DFT results

Crystal, System, Method, Remark, log10 of the uptake rate ratio of Mo(110) to SiO2 at 150 °C
bare Mo(110) vs. a-SiO2 (4.1 OH/nm²), "initial uptake of Mo(CO)6 after the inhibitor HCOOH (100 Pa; a full layer wherever it stays), P_prec = 10 Pa", transition-state theory on rev-vdW-DF2//r2SCAN+rVV10 (no better than guessing on published processes), "this method missed its lab check on sticking probabilities; first steps on ideal surfaces, not a film's selectivity; one patch of a glass that a learned potential made; the slab has a lower form; this approach missed its lab check on selectivity; uptake on SiO2 is rough", -7.3